Calculated properties

We ran MACE-MPA-0 (machine-learned potential) on TiRhCuPb in F-43m and found that its volume is 17 Å³ per atom. We ran PET-OMat-S (machine-learned potential) on BaP in P$\bar{6}$m2, no. 187 and found that its formation energy is -1.0 eV per atom. We ran GGA-PBEsol on ZnSbO$_{2}$I in P2$_{1}$/m, no. 11 (remark: doubtful) and found that its electron effective mass is 1.09 electron masses. We ran AK13 on Hf$_{2}$PtS$_{4}$Se$_{2}$ in C2/m, no. 12 and found that its hole mass (harmonic mean over directions) is 0.632 m_e. We ran r²SCAN on Ag$_{2}$CuIn in Pmmm, no. 47 and found that its formation energy is 0.0 eV per atom. When Zr$_{2}$O in P$\bar{3}$1m, no. 162 is calculated with GGA-PBEsol, the formation energy is -1.9 eV per atom. When MnCuZn$_{6}$ in P4/mmm, no. 123 (-2% biaxial strain in the (001) plane) is calculated with mTASK, the density of states within about 0.2 eV of the Fermi level is 0.253 states/eV per atom, the spin polarisation near the Fermi level is -28.10 % and the largest spin moment on one atom is 4.051 μB. When TaNbAsP in Imm2 is calculated with AM05, the density of states within about 0.4 eV of the Fermi level is 0.222 states/eV per atom. We ran DFT-LDA on Ta$_{3}$In in Pm$\bar{3}$n, no. 223 (at 6 GPa) (remark: without LO-TO splitting) and found that its highest zone-center phonon is 219 cm⁻¹. When Ta2NbRu in P4/mmm (-0.75% biaxial strain in the (100) plane) is calculated with GGA-PBEsol, the lowest optical phonon at the zone centre (negative if imaginary) is 123.4 cm⁻¹. We ran DD-r²SCANH on ordered Hg$_{0.25}$Zn$_{0.75}$S in P$\bar{4}$3m, no. 215 and found that its calculated smallest direct gap is 2.758 eV. When TaPt$_{2}$Ni in I$\bar{4}$m2, no. 119 is calculated with PET-OMat-S (machine-learned potential), the shear modulus (Hill average) is 90.64 GPa, the Young's modulus (Hill average) is 242.1 GPa, the elastic constant C11 is 322.4 GPa, the elastic constant C12 is 227.7 GPa, the elastic constant C13 is 190.9 GPa and the elastic constant C33 is 343.6 GPa.